DFT results

[r2SCAN] ordered Cd0.25Zn0.75O (space group Amm2) (remark: without LO-TO splitting): top optical phonon = 586 cm-1
[PBEsol] ordered K2Si0.5Ge0.5P2 (space group I222), -1% uniaxial strain along [001] (remark: without LO-TO splitting): top optical phonon = 446 cm-1